First-principles data

Rh4Sn3P [Pm]; r2SCAN; g(EF) 0.45 per eV per atom
K2Cu5Te5 [Cmcm]; r²SCAN+rVV10; g(EF) 0.19 per eV per atom